Calculated properties

crystal; case; theory; remark; energy of the segregated solute minus that of the solute on a substitutional site in bulk Mo [eV]
Mn at the Σ3 (111)[1-10] symmetric tilt grain boundary in bcc Mo; most stable interstitial site, one solute atom per 0.69 nm²; r²SCAN; this method missed its lab check; -0.22